Computed values

O on N's site with added H near the interface of Si3N4 on the polar faces of Al0.25Ga0.75N (4.1 Å deep in Al0.25Ga0.75N, measured from interface 1, its cation face (0001) adjoining Si3N4) was studied in TASK (remark: one site in one model; shallow levels aren't counted; the passivant doesn't stay bonded at the defect; its depth differs with its charge), where its equilibrium charge state with E_F = E_VBM of Al0.25Ga0.75N equals 2 e and its most stable defect charge when the Fermi energy is at the bottom of the Al0.25Ga0.75N conduction band equals 0.00 e.